ordered KTa0.5Nb0.5O3 (space group R3m, #160); DFT-HSE06; calculated smallest direct gap: 3.619 eV
Al2CoRu (space group Fm-3m, #225); DFT-PBE; mean Fermi velocity: 4.720 10⁵ m/s; shear modulus (Hill average): 112.2 GPa; Young's modulus (Hill average): 281.5 GPa; elastic constant C11: 322.7 GPa; elastic constant C12: 125.1 GPa; elastic constant C44: 122.2 GPa